Simulation summary

1. rhombohedral Mo<sub>2</sub>O<sub>3</sub> (molybdenum(III) oxide) in R-3c, rhombohedral, O(1s) photoemission peak, reference: IrO2, in space group 136: r2SCAN binding energy from the valence band top 530.68 eV, binding energy shift 0.68 eV, initial state part of the shift -0.28 eV, screening part of the shift 0.96 eV